{"formula": "PtRu5", "sg": "No. 59", "case": "+1.5% biaxial strain in the (001) plane", "xc": "r2SCAN", "d_max from Ru to its first coordination shell [Å]": 2.765, "strain component in the direction normal to (001) [%]": -0.980}